DFT-r2SCAN gives Sc$_2$Si$_2$Zn [P4/mbm] an electronic DOS at the Fermi energy of 0.25 per eV per atom. DFT-r2SCAN gives Ag$_4$AlY [F$\bar{4}$3m] a cell volume per atom of 19 A^3/atom.